Calculated properties

formula	space group	system	method	remark	result
palladium diselenide	No. 205	-1.5% (110) biaxial strain	LDA	-	electronic DOS in a window of about ±0.4 eV centered on the Fermi energy 0.574 states/eV per atom; E_strained − E_unstrained 3.536 meV atom⁻¹; mean in-plane stress (negative in compression) -1.873 GPa
Ti4S5Se3	P3m1	P3m1 order with 30% unlike pairs	PBE+D3(BJ)	-	electronic DOS in a window of about ±0.4 eV centered on the Fermi energy 0.399 states/eV per atom; configurational energy relative to the ordered P3m1 structure containing 25% unlike pairs -8.864 meV atom⁻¹
Ge3Pd8Si	No. 25	-	WC	-	electronic DOS in a window of about ±0.4 eV centered on the Fermi energy 0.453 states/eV per atom
N4Ti7Zr	No. 38	uniaxial strain ε = -1% along [001]	r2SCAN	-	electronic DOS in a window of about ±0.4 eV centered on the Fermi energy 0.471 states/eV per atom; E_strained − E_unstrained 1.461 meV atom⁻¹; stress along the uniaxial loading direction (positive for tension) -3.796 GPa
GaSi11	No. 8	-	LDA	doubtful	electronic DOS in a window of about ±0.4 eV centered on the Fermi energy 0.306 states/eV per atom
CN6Ti7	No. 166	uniaxial strain ε = -3.6% along [1-100]	r2SCAN	-	electronic DOS in a window of about ±0.4 eV centered on the Fermi energy 0.369 states/eV per atom; E_strained − E_unstrained 19.61 meV atom⁻¹; stress along the uniaxial loading direction (positive for tension) -18.28 GPa
C2Ru	No. 71	lattice parameters set to RuB2 values	PBEsol	-	electronic DOS in a window of about ±0.4 eV centered on the Fermi energy 0.336 states/eV per atom
germanium carbide	No. 6	uniaxial strain ε = +2% along [100]	PBE	-	electronic DOS in a window of about ±0.4 eV centered on the Fermi energy 0.253 states/eV per atom; E_strained − E_unstrained 2.772 meV atom⁻¹; stress along the uniaxial loading direction (positive for tension) 3.519 GPa
V3Co4NiSi4	Pm	-0.8% biaxial strain in the (001) plane	PBE	-	electronic DOS in a window of about ±0.4 eV centered on the Fermi energy 0.935 states/eV per atom; spin polarisation near the Fermi level 4.52 %; largest single-site spin moment (m_max) 0.723 μ_B; E_strained − E_unstrained 1.449 meV atom⁻¹; mean in-plane stress (negative in compression) -2.459 GPa
CoRu5	No. 164	-	WC	-	electronic DOS in a window of about ±0.4 eV centered on the Fermi energy 0.952 states/eV per atom; spin polarisation near the Fermi level -4.03 %; largest single-site spin moment (m_max) 1.119 μ_B
C3MoNbW	No. 156	-	LDA	-	electronic DOS in a window of about ±0.4 eV centered on the Fermi energy 0.381 states/eV per atom
NbTi3O8	Immm	-	PBE	doubtful	electronic DOS in a window of about ±0.4 eV centered on the Fermi energy 0.357 states/eV per atom
AgLi3Ni3O8	No. 166	-	RPBE	-	electronic DOS in a window of about ±0.4 eV centered on the Fermi energy 0.487 states/eV per atom; spin polarisation near the Fermi level 49.83 %; largest single-site spin moment (m_max) 0.622 μ_B
FeCoSi4	Imma	-	revPBE	-	electronic DOS in a window of about ±0.4 eV centered on the Fermi energy 0.588 states/eV per atom
Al9Ir2	No. 14	uniaxial strain ε = -2.4% along [001]	PBE	-	electronic DOS in a window of about ±0.4 eV centered on the Fermi energy 0.217 states/eV per atom; E_strained − E_unstrained 6.113 meV atom⁻¹; stress along the uniaxial loading direction (positive for tension) -4.978 GPa
Mo2S8SnTi	No. 12	-	r2SCAN	-	electronic DOS in a window of about ±0.4 eV centered on the Fermi energy 0.449 states/eV per atom